Calculated properties

When tetragonal AgHg2AlTe4 in I-42m is calculated with LAK, the computed widest DOS gap near the Fermi level EF is 0.550 eV and the computed HOMO-LUMO energy gap ΔEHL is 0.550 eV.